First-principles data

WAl3 (P4/mmm)
functional: r2SCAN+rVV10
remark: doubtful
near-Fermi-level density of states (DOS, window half-width ≈ 0.2 eV): 0.428 states/eV per atom
average Fermi velocity: 6.477 10⁵ m/s

CGeSi (P3m1), P = 6 GPa
functional: r2SCAN+rVV10
near-Fermi-level density of states (DOS, window half-width ≈ 0.2 eV): 0.175 states/eV per atom

AlGeTa4 (I422)
functional: r2SCAN+SOC
near-Fermi-level density of states (DOS, window half-width ≈ 0.2 eV): 0.566 states/eV per atom

OV2 (P-3m1)
functional: LDA (VWN)
near-Fermi-level density of states (DOS, window half-width ≈ 0.2 eV): 0.702 states/eV per atom
average Fermi velocity: 2.445 10⁵ m/s

Ge4Pb3Si (R3m)
functional: DFT (r2SCAN)
near-Fermi-level density of states (DOS, window half-width ≈ 0.2 eV): 0.273 states/eV per atom

CN3Nb2W2 (Pmm2)
functional: DFT (r2SCAN)
near-Fermi-level density of states (DOS, window half-width ≈ 0.2 eV): 0.284 states/eV per atom

Ta5Ru (Cmmm)
functional: optB88-vdW
near-Fermi-level density of states (DOS, window half-width ≈ 0.2 eV): 0.813 states/eV per atom

CuPdSn8 (C222)
functional: DFT (r2SCAN)
near-Fermi-level density of states (DOS, window half-width ≈ 0.2 eV): 0.374 states/eV per atom

Heusler HfPd2Sn (Fm-3m)
functional: PBEsol+D3(BJ)-ATM
near-Fermi-level density of states (DOS, window half-width ≈ 0.2 eV): 0.393 states/eV per atom
average Fermi velocity: 5.302 10⁵ m/s

SrCaMg4Si2Sn2 (Amm2), on the lattice of SrCaMg4Ga2Sn2
functional: r2SCAN+D3(BJ)
near-Fermi-level density of states (DOS, window half-width ≈ 0.2 eV): 0.328 states/eV per atom

La2MgSr (Pmm2), same cell size and shape as CaMgLa2
functional: r2SCAN+SOC
near-Fermi-level density of states (DOS, window half-width ≈ 0.2 eV): 1.049 states/eV per atom
average Fermi velocity: 2.893 10⁵ m/s

HfNiRhZn (I-4m2)
functional: DFT (LDA)
near-Fermi-level density of states (DOS, window half-width ≈ 0.2 eV): 0.341 states/eV per atom
average Fermi velocity: 5.775 10⁵ m/s

Pd3Pt4Si (I4/mmm)
functional: TASK
near-Fermi-level density of states (DOS, window half-width ≈ 0.2 eV): 0.927 states/eV per atom

Pt3Se4Te2 (P3m1)
functional: OFR2
near-Fermi-level density of states (DOS, window half-width ≈ 0.2 eV): 0.309 states/eV per atom

GaLa2Si (Pmc21)
functional: HSEsol+SOC
near-Fermi-level density of states (DOS, window half-width ≈ 0.2 eV): 0.720 states/eV per atom

Cu2Ti3W (P4/mmm)
functional: r2SCAN+SOC
near-Fermi-level density of states (DOS, window half-width ≈ 0.2 eV): 1.173 states/eV per atom